{"formula": "Cr5B6", "sg": "#65", "case": "(1 3 1)-oriented surface, NM calculation", "xc": "DFT-PBEsol", "γ_surf [J/m²]": 2.77}
{"formula": "CsK2YNb2O8", "sg": "#156", "case": "(01-11)-oriented surface", "xc": "DFT-r2SCAN", "remark": "may be polar", "γ_surf [J/m²]": 0.53}
{"formula": "BeZnGa4SnGeP8", "sg": "#31", "case": "(0 1 0)-oriented surface", "xc": "DFT-r2SCAN", "γ_surf [J/m²]": 0.78}
{"formula": "Ni3InSn", "sg": "#166", "case": "(02-21)-oriented surface, NM calculation", "xc": "DFT-r2SCAN", "γ_surf [J/m²]": 1.34}
{"formula": "Zr5Te4", "sg": "#87", "case": "(1 2 0)-oriented surface", "xc": "DFT-r2SCAN", "γ_surf [J/m²]": 0.63}
{"formula": "AuCu3-type MgPd3", "case": "(1 1 0)-oriented surface", "xc": "DFT-r2SCAN", "γ_surf [J/m²]": 1.57}
{"formula": "high tridymite (SiO2)", "case": "(11-20)-oriented surface", "expt.": "SiO2 (quartz, P3121): surface energy = 0.76 J/m² (single crystal, (11-20) face, 298 K, double cantilever cleavage)", "xc": "DFT-r2SCAN", "γ_surf [J/m²]": 1.20}
{"formula": "V3P", "sg": "#82", "case": "(1 0 0)-oriented surface", "xc": "DFT-r2SCAN", "γ_surf [J/m²]": 2.65}
{"formula": "ZnIn2SnP4", "sg": "#121", "case": "(2 1 1)-oriented surface", "xc": "DFT-r2SCAN", "γ_surf [J/m²]": 0.83}
{"formula": "Zr3P", "sg": "P42/n", "case": "(310) surface", "xc": "DFT-r2SCAN", "γ_surf [J/m²]": 1.88}
{"formula": "Na3CuTa4O12", "sg": "#137", "case": "(1 0 1)-oriented surface", "xc": "DFT-r2SCAN", "γ_surf [J/m²]": 1.33}
{"formula": "PbHg4CdZn3Sn3O16", "sg": "#3", "case": "(1 1 0)-oriented surface", "xc": "DFT-r2SCAN", "γ_surf [J/m²]": 0.79}